When a neutral Nb-site vacancy in Nb<sub>2</sub>MoN<sub>3</sub> (space group Cmcm) (36-atom cell) is calculated with LDA, the density of states within about 0.4 eV of the Fermi energy is 0.264 states/eV per atom.